DFT results

HSE predicts that Sr-doped polar orthorhombic ZrO2 (Pca2₁) with Sr on 3.12% of cation sites and charge-compensating vacancies on 1.56% of O sites (zero external stress, random alloy modelled by one Zr31SrO63 SQS) (remark: not checked against measurements) has an average high-frequency dielectric constant ε_∞ of 4.62.

HSE gives monoclinic (P21/c) Hf0.5Zr0.5O2 with Y on 12.5% of the cation sites, Ce on 6.25% of the cation sites and compensating vacancies on 3.12% of the O sites (stress-free, one quasi-random Hf13Zr13Y4Ce2O62 cell) (remark: not checked against measurements; the monoclinic phase is strongly distorted) an average high-frequency dielectric constant ε_∞ of 4.29.

LDA gives t-phase ZrO2 (space group P42/nmc) with 3.12 cation% La and 3.12 cation% Nb (zero external stress, random alloy modelled by one Zr30LaNbO64 SQS) (remark: not checked against measurements) an average high-frequency dielectric constant ε_∞ of 5.61.

LDA gives tetragonal (P42/nmc) Hf0.5Zr0.5O2 with Sc on 12.5% of the cation sites and compensating vacancies on 3.12% of the O sites (stress-free, one quasi-random Hf14Zr14Sc4O62 cell) (remark: not checked against measurements) an average high-frequency dielectric constant ε_∞ of 5.34.

HSE gives Ca-doped monoclinic ZrO2 (P21/c) with Ca on 9.38% of cation sites and charge-compensating vacancies on 4.69% of O sites (zero external stress, random alloy modelled by one Zr29Ca3O61 SQS) (remark: not checked against measurements) an average high-frequency dielectric constant ε_∞ of 4.32.

r²SCAN gives tetragonal P42/nmc Hf0.5Zr0.5O2 with Nb substituting 6.25% of the cation sites and N substituting 3.12% of the anion sites (zero external stress, random alloy modelled by one Hf15Zr15Nb2O62N2 SQS) (remark: not checked against measurements; the tetragonal cell is distorted, and is tetragonal only on average) an average high-frequency dielectric constant ε_∞ of 5.04.

r²SCAN predicts that La-doped monoclinic Hf0.75Zr0.25O2 (P21/c) with La on 12.5% of cation sites and charge-compensating vacancies on 3.12% of O sites (zero external stress, random alloy modelled by one Hf21Zr7La4O62 SQS) (remark: not checked against measurements) has an average high-frequency dielectric constant ε_∞ of 4.55.

HSE gives HfO2, tetragonal, S.G. P42/nmc, 3.12% of cation sites occupied by C (zero external stress, random alloy modelled by one Hf31CO64 SQS) (remark: not checked against measurements; the tetragonal cell is distorted, and is tetragonal only on average) an average high-frequency dielectric constant ε_∞ of 4.35.

r²SCAN+rVV10 gives HfO2 (polar orthorhombic, No. 29) doped with Y and Nb on 12.5% and 12.5% of the cation sites respectively (zero external stress, random alloy modelled by one Hf24Y4Nb4O64 SQS) (remark: not checked against measurements) an average high-frequency dielectric constant ε_∞ of 4.88.

GGA-PBEsol predicts that tetragonal (P42/nmc) Hf0.5Zr0.5O2:Cd with Cd at a cation-site fraction of 3.12% and compensating V_O at an O-site fraction of 1.56% (zero external stress, random alloy modelled by one Zr16Hf15CdO63 SQS) (remark: not checked against measurements) has an average high-frequency dielectric constant ε_∞ of 5.36.

HSE gives Bi-doped monoclinic HfO2 (P21/c) with Bi on 12.5% of cation sites and charge-compensating vacancies on 3.12% of O sites (zero external stress, random alloy modelled by one Hf28Bi4O62 SQS) (remark: not checked against measurements) an average high-frequency dielectric constant ε_∞ of 4.40.

r²SCAN predicts that tetragonal (P42/nmc) ZrO2 with La on 12.5% of the cation sites and compensating vacancies on 3.12% of the O sites (clamped to the polar phase's (001) plane at 0% biaxial strain, in its own lowest orientation, one quasi-random Zr28La4O62 cell) (remark: not checked against measurements; the tetragonal cell is distorted, and is tetragonal only on average) has an average high-frequency dielectric constant ε_∞ of 4.93.

GGA-PBEsol predicts that polar orthorhombic (Pca21) Hf0.5Zr0.5O2 with N on 6.25% of the anion sites and compensating vacancies on 3.12% of the O sites (zero external stress, random alloy modelled by one Hf16Zr16O58N4 SQS) (remark: not checked against measurements) has an average high-frequency dielectric constant ε_∞ of 5.54.

GGA-PBEsol predicts that Sb-doped polar orthorhombic Hf0.5Zr0.5O2 (Pca2₁) with Sb on 18.8% of cation sites and charge-compensating vacancies on 4.69% of O sites (zero external stress, random alloy modelled by one Hf13Zr13Sb6O61 SQS) (remark: not checked against measurements) has an average high-frequency dielectric constant ε_∞ of 5.68.

LDA predicts that Ca-doped monoclinic HfO2 (P21/c) with Ca on 9.38% of cation sites and charge-compensating vacancies on 4.69% of O sites (zero external stress, random alloy modelled by one Hf29Ca3O61 SQS) (remark: not checked against measurements) has an average high-frequency dielectric constant ε_∞ of 4.77.

r²SCAN predicts that tetragonal (P42/nmc) Hf0.5Zr0.5O2:Ca with Ca at a cation-site fraction of 6.25% and compensating V_O at an O-site fraction of 3.12% (lattice-matched to the polar phase's (001) plane under -2% biaxial strain, own minimum-energy orientation, cation disorder from a single Hf15Zr15Ca2O62 SQS) (remark: not checked against measurements; the tetragonal cell is distorted, and is tetragonal only on average) has an average high-frequency dielectric constant ε_∞ of 4.77.

LDA predicts that tetragonal (P42/nmc) Hf0.5Zr0.5O2 with Sc on 12.5% of the cation sites and compensating vacancies on 3.12% of the O sites (clamped to the polar phase's (111) plane at 0% biaxial strain, in its own lowest orientation, one quasi-random Hf14Zr14Sc4O62 cell) (remark: not checked against measurements) has an average high-frequency dielectric constant ε_∞ of 5.32.

GGA-PBEsol gives tetragonal (P42/nmc) ZrO2 with Mg on 3.12% of the cation sites and compensating vacancies on 1.56% of the O sites (stress-free, one quasi-random Zr31MgO63 cell) (remark: not checked against measurements) an average high-frequency dielectric constant ε_∞ of 5.50.

r²SCAN+rVV10 gives tetragonal (P42/nmc) HfO2 with Zr on 25% of the cation sites, with the dopants filling adjacent cation planes in turn, normal to the polar phase's a axis (stress-free, Hf24Zr8O64 cell) (remark: not checked against measurements) an average high-frequency dielectric constant ε_∞ of 4.85.

LDA predicts that polar orthorhombic (Pca21) HfO2 with Y on 3.12% of the cation sites and Ta on 3.12% of the cation sites (stress-free, one quasi-random Hf30YTaO64 cell) (remark: not checked against measurements) has an average high-frequency dielectric constant ε_∞ of 5.17.

HSE predicts that monoclinic P21/c HfO2 with 12.5% of the cation sites substituted by V and 3.12% left vacant for charge compensation (zero external stress, random alloy modelled by one Hf27V4O64 SQS) (remark: not checked against measurements) has an average high-frequency dielectric constant ε_∞ of 4.43.

GGA-PBEsol predicts that ZrO2, tetragonal, S.G. P42/nmc, 6.25% of cation sites occupied by Si (lattice-matched to the polar phase's (001) plane under -3% biaxial strain, own minimum-energy orientation, cation disorder from a single Zr30Si2O64 SQS) (remark: not checked against measurements; the tetragonal cell is distorted, and is tetragonal only on average) has an average high-frequency dielectric constant ε_∞ of 5.37.

LDA predicts that Pr-doped polar orthorhombic HfO2 (Pca2₁) with Pr on 6.25% of cation sites and charge-compensating vacancies on 1.56% of O sites (zero external stress, random alloy modelled by one Hf30Pr2O63 SQS) (remark: not checked against measurements) has an average high-frequency dielectric constant ε_∞ of 5.13.

LDA gives tetragonal (P42/nmc) ZrO2 with Gd on 12.5% of the cation sites and compensating vacancies on 3.12% of the O sites (clamped to the polar phase's (111) plane at -2% biaxial strain, in its own lowest orientation, one quasi-random Zr28Gd4O62 cell) (remark: not checked against measurements) an average high-frequency dielectric constant ε_∞ of 5.43.